{"formula": "Ta₆TeS₃", "sg": "Amm2", "xc": "SevenNet-l3i5 (machine-learned potential)", "remark": "doubtful: it includes the strain energy of another functional's geometry", "formation energy [eV/atom]": -0.6}